Simulation summary

formula	case	functional	remark	net number of Rh atoms deposited per unit area per cycle at 100 °C [atoms/nm²]	net number of Rh atoms deposited per unit area per cycle at 200 °C [atoms/nm²]
thermal rhodium ALD on Rh(100) with CpRh(ethylene)2 pulsed first and H2O second	doses: 10 Pa for 2 s then 100 Pa for 10 s, with 5 s purges	a mean-field microkinetic model on r2SCAN+rVV10//rev-vdW-DF2 (worse than guessing on published processes)	this model missed its lab check; the precursor already loosens a ligand as it lands; the model has no sink for the precursor's carbon, so any that stays limits growth; saturation is unsure, as dense layers rebuild the surface; no growth of Rh, with solid C favoured; that may be false, as this functional puts deposition too far uphill	0.00	0.015